Computed values

| crystal | space group | system | functional | result |
|---|---|---|---|---|
| VHfO4(001) slab | No. 14 | thickness t = 9.7 Å | DFT-HSE06 | net magnetic moment μ 0.17 μB per atom |
| Rh3FeSc4 | No. 139 | - | DFT-PBEsol | incompressibility 149 GPa |
| ordered Ga0.8Al0.2P0.6Sb0.4(010) slab | No. 8 | thickness t = 6.1 Å | DFT-r2SCAN | calculated VBM–CBM gap 0.47 eV |
| K2RbSbBr6 | No. 146 | Se(Br) (site 2 of 2), 1 of 18 replaced | DFT-HSE06 | ΔE_sub 2.32 eV |
| SnMnLi2Se4 | No. 82 | neutral V(Sn), periodic cell with 32 atoms | DFT-PBEsol | net magnetic moment of the simulation cell (spin only) 0.003 μB; maximum local spin moment 3.625 μB |
| CuPd3(0001) slab | No. 194 | thickness t = 11.1 Å | PBEsol+SOC | surface energy per unit area 1.61 J m⁻² |
| Pd6NbCa | No. 123 | neutral V(Pd) (next to 2 Ca, 2 Nb and 8 Pd), periodic cell with 32 atoms | DFT-r2SCAN | mean radial displacement of the defect's first coordination shell (positive outward) -0.032 Å; maximum host-atom displacement 0.144 Å |
| FeMnLaSi2(100) slab | No. 119 | thickness t = 7.9 Å | DFT-PBEsol | net magnetic moment μ 0.66 μB per atom |